Q: What does DFT (r2SCAN) give for Y$_{3}$Al$_{2}$InN$_{6}$ (No. 156) (remark: doubtful: it includes the strain energy of another functional's geometry)?
A: The mixing enthalpy with respect to P3m1 YAlN$_{2}$ and P3m1 YInN$_{2}$ is 19.01 meV atom⁻¹.